| formula | symmetry | case | method | lowest optical phonon at the zone centre (negative if imaginary) [cm⁻¹] |
|---|---|---|---|---|
| rhombohedral C3H12GaN | #160 | P = 4 GPa | PET-MAD-S 1.6+D3(BJ) (machine-learned potential) | -192.6 |
| triclinic C12H4I4O2S4 | #2 | P = 4.5 GPa | rVV10 | 51.15 |
| LaCeMn2Al6 | Fm-3m | - | MACE-MPA-0 (machine-learned potential) | 59.11 |
| Mn6NiAl | Pm-3 | - | PET-OMat-S (machine-learned potential) | 145.1 |
| monoclinic OSi2Ti3 | #12 | - | PBEsol | -131.5 |
| tetragonal Ba2GeO6Pb | #123 | - | SevenNet-l3i5 (machine-learned potential) | -230.0 |
| InSc4N5 | R-3m | - | PET-OMat-S (machine-learned potential) | 94.43 |
| trigonal BIn3N6Sc2 | #156 | - | SevenNet-l3i5 (machine-learned potential) | -775.4 |
| cubic Ni5O8 | #216 | - | PET-OMat-S (machine-learned potential) | -197.5 |
| orthorhombic AsBaClPb | #25 | - | rVV10 | 18.66 |
| monoclinic Ta2TiW4 | #12 | - | EAM (force field) | 102.6 |
| NbCo4Mo | C2/m | - | PBEsol | 123.3 |
| cubic Co7Ti | #225 | - | MEAM (force field) | -55.40 |
| orthorhombic Al3Cu2NiSc2Zr | #38 | - | PBEsol | 146.1 |
| urea (CH4N2O) | P-421m | at 2 GPa | HSE06+D3 | 31.70 |
| orthorhombic BaCa2Sn | #63 | - | HSE06 | 50.04 |